Calculations on CoSn₂ (110) grown on α-W (110) with r2SCAN+rVV10 yield a work of separation of 3.39 J/m², a shortest distance across of 2.44 Å and a contact potential of -0.565 eV.

Calculations on RbErO₂ (0001) grown on SrY₂O₄ (100) with r2SCAN+rVV10 yield a work of separation of 1.06 J/m², a shortest distance across of 2.67 Å and an interface dipole of -2.75 eV.